Calculated properties

We ran LAK on r2SCAN geometries on an In atom (bonded to 5 O; 3.22 Å from the defect) at interstitial H (charge -1; as H on metal; nearest metals Ga at 1.7 Å, In at 2.0 Å, In at 2.4 Å, In at 3.2 Å and Ga at 3.4 Å) in low-density amorphous InGaZnO4 (4.75 g/cm³) (remark: such values missed their lab check, which had only other elements; a learned potential made the glass; usually not the lowest form at this charge) and found that its ¹¹⁵In quadrupolar coupling constant C_Q is -100 MHz.